Calculated properties

| Formula | Space group | Case | Method | Remark | Result |
|---|---|---|---|---|---|
| monoclinic HfO2 | P2_1/c, monoclinic | point defect Se_O, O site with 3 Hf ligands, mean bond length 2.08 Å, net spin moment 1 μB when the charge is +3 and 0 μB when it is +2 | HSE06 hybrid DFT | it has rearranged away from the named sites; one charge is never the lowest (negative U); the host also self-traps holes; such energies were too low in their lab check | vertical emission energy for radiative capture of a hole by the defect in charge state +2 0.16 eV; vertical photoionization energy for hole emission from charge state +3 2.32 eV |
| beta-Ga2O3 | - | point defect Pt_Ga, Ga site with 6 O ligands, mean bond length 2.00 Å, net spin moment 0 μB when the charge is +1 and 1 μB when it is 0 | DD-r²SCAN | the host also self-traps holes; such values missed their lab check | vertical emission energy for radiative capture of a hole by the defect in charge state 0 2.39 eV |
| c-Si | - | point defect Pt_Si, spin-polarized, total moment 1 μB at charge state +1 and 0 μB at charge state 0 | HSE06 hybrid DFT | the spin is unsure; such energies were too low in their lab check | vertical photoluminescence energy for electron capture at charge +1 0.63 eV; vertical excitation energy from the defect level to the CBM, initial charge state 0 0.96 eV; vertical emission energy for radiative capture of a hole by the defect in charge state 0 0.18 eV; vertical photoionization energy for hole emission from charge state +1 0.51 eV |
| 4H-CSi | - | point defect Co_i, spin-polarized, total moment 1 μB at charge state 0 and 0 μB at charge state -1 | HSE06 hybrid DFT | one charge is never the lowest (negative U); such energies were too low in their lab check | vertical photoluminescence energy for electron capture at charge 0 0.76 eV; vertical excitation energy from the defect level to the CBM, initial charge state -1 1.45 eV; vertical emission energy for radiative capture of a hole by the defect in charge state -1 1.69 eV; vertical photoionization energy for hole emission from charge state 0 2.38 eV |
| beta-N4Si3 | P6_3/m, hexagonal | point defect Pt_i, spin-polarized, total moment 1 μB at charge state +1 and 0 μB at charge state 0 | HSE06 hybrid DFT | such energies were too low in their lab check | vertical photoluminescence energy for electron capture at charge +1 2.51 eV; vertical excitation energy from the defect level to the CBM, initial charge state 0 5.00 eV; vertical emission energy for radiative capture of a hole by the defect in charge state 0 0.76 eV; vertical photoionization energy for hole emission from charge state +1 3.26 eV |
| α-quartz O2Si | P3_221, trigonal | As_Si–H_i complex, total spin moment of 1 μB in the -1 charge state and 0 μB in the -2 charge state, with a metastable structure in the -1 charge state | DD-r²SCAN | one charge is never the lowest (negative U); the pair isn't bound at some charges; such values missed their lab check | vertical photoluminescence energy for electron capture at charge -1 0.14 eV; vertical excitation energy from the defect level to the CBM, initial charge state -2 4.48 eV; vertical emission energy for radiative capture of a hole by the defect in charge state -2 6.10 eV; vertical photoionization energy for hole emission from charge state -1 10.44 eV |
| monoclinic O2Zr | - | point defect V_Zr, total spin moment of 1 μB in the -1 charge state and 0 μB in the -2 charge state, with a metastable structure in the -1 charge state | r2SCAN meta-GGA | one charge is never the lowest (negative U); such energies were too low in their lab check | vertical photoluminescence energy for electron capture at charge -1 1.46 eV |
| hexagonal GaN | - | point defect As_Ga, spin-polarized, total moment 1 μB at charge state +1 and 0 μB at charge state 0 | HISS | one charge is never the lowest (negative U); such values missed their lab check | vertical photoluminescence energy for electron capture at charge +1 0.09 eV; vertical excitation energy from the defect level to the CBM, initial charge state 0 2.68 eV; vertical emission energy for radiative capture of a hole by the defect in charge state 0 1.38 eV; vertical photoionization energy for hole emission from charge state +1 3.97 eV |
| sapphire (Al2O3) | - | point defect Pd_Al, spin-polarized, total moment 0 μB at charge state +1 and 1 μB at charge state 0 | DD-r²SCAN | such values missed their lab check | vertical photoluminescence energy for electron capture at charge +1 4.98 eV; vertical excitation energy from the defect level to the CBM, initial charge state 0 7.90 eV; vertical emission energy for radiative capture of a hole by the defect in charge state 0 2.25 eV; vertical photoionization energy for hole emission from charge state +1 5.17 eV |